* OH-terminated amorphous SiO₂ (4.1 OH nm⁻²), bis(2,4-dimethylpentadienyl)ruthenium adsorbed on a full inhibitor layer of (dimethylamino)trimethylsilane (bound by SiMe3(NMe2) + H* → SiC3H9* + C2H7N; 2.8 per nm²), 1.45 nm² cell, gas at 10 Pa: transition-state theory on r²SCAN+rVV10 (remark: not checked against measurements; one patch of a glass that a learned potential made; the slab has a lower form; with estimated vibrations) log10 of the equilibrium fractional coverage by the intact molecule, ignoring reactions (250 °C) -10.2
* OH-terminated amorphous Al₂O₃ (7.2 OH nm⁻²), HfCl4 adsorbed on a full inhibitor layer of bis(dimethylamino)dimethylsilane (bound by SiMe2(NMe2)2 + H* → SiC4H12N* + C2H7N; 1.8 per nm²), less one molecule per cell,, 1.11 nm² cell, gas at 10 Pa: transition-state theory on HSE06-D3(BJ)//r²SCAN+rVV10 (remark: not checked against measurements; one patch of a glass that a learned potential made; the slab has a lower form; with estimated vibrations) log10 of the equilibrium fractional coverage by the intact molecule, ignoring reactions (250 °C) 0.0
* pristine W(110), bis(cyclopentadienyl)dihydridomolybdenum adsorbed on a full inhibitor layer of bis(dimethylamino)dimethylsilane (bound by SiMe2(NMe2)2 → SiC4H12N* + C2H6N*; 1.3 per nm²), 1.48 nm² cell, gas at 10 Pa: transition-state theory on rev-vdW-DF2//r²SCAN+rVV10 (remark: not checked against measurements; with estimated vibrations) log10 of the equilibrium fractional coverage by the intact molecule, ignoring reactions (250 °C) -8.2
* NH₂/NH-terminated amorphous Si₃N₄ (4.3 NH₂/nm², 4.3 NH/nm²), (cyclopentadienyl)tris(dimethylamido)hafnium adsorbed on a full inhibitor layer of butanoic acid (bound by nPrCOOH + NH2* → C4H7O2* + NH3; 4.3 per nm²), 1.16 nm² cell, gas at 10 Pa: transition-state theory on ωB97M-V//r²SCAN+rVV10 (remark: not checked against measurements; one patch of a glass that a learned potential made; the slab has a lower form; with estimated vibrations) log10 of the equilibrium fractional coverage by the intact molecule, ignoring reactions (250 °C) -6.3
* bare Ru(0001), bis(ethylcyclopentadienyl)ruthenium adsorbed on a full inhibitor layer of hexanethiol (bound by HexSH → C6H13S* + ½ H2; 5.7 per nm²), less one molecule per cell,, 1.57 nm² cell, gas at 10 Pa: transition-state theory on rev-vdW-DF2//r²SCAN+rVV10 (remark: not checked against measurements; with estimated vibrations) log10 of the equilibrium fractional coverage by the intact molecule, ignoring reactions (250 °C) -10.4
* OH-terminated amorphous HfO₂ (6.7 OH nm⁻²), MoO2Cl2 adsorbed on a full inhibitor layer of trimethoxy(propyl)silane (bound by Si(nPr)(OMe)3 + H* → SiC5H13O2* + CH4O; 2.5 per nm²), 1.19 nm² cell, gas at 10 Pa: transition-state theory on r²SCAN+rVV10 (remark: not checked against measurements; one patch of a glass that a learned potential made; with estimated vibrations) log10 of the equilibrium fractional coverage by the intact molecule, ignoring reactions (400 °C) -10.4
* bare TiN(100), tricarbonyl(trimethylenemethane)ruthenium adsorbed on a full inhibitor layer of benzotriazole (bound by benzotriazole → C6H4N3* + ½ H2; 5.0 per nm²), less one molecule per cell,, 1.78 nm² cell, gas at 10 Pa: transition-state theory on r²SCAN+rVV10 (remark: not checked against measurements; with estimated vibrations) log10 of the equilibrium fractional coverage by the intact molecule, ignoring reactions (250 °C) -10.2
* pristine Cu(111), RuO4 adsorbed on a full inhibitor layer of 1,2,4-triazole (bound by triazole → C2H2N3* + ½ H2; 5.4 per nm²), 1.48 nm² cell, gas at 10 Pa: transition-state theory on optB88-vdW//r²SCAN+rVV10 (remark: not checked against measurements; it binds more strongly between the inhibitors; with estimated vibrations) log10 of the equilibrium fractional coverage by the intact molecule, ignoring reactions (250 °C) -7.1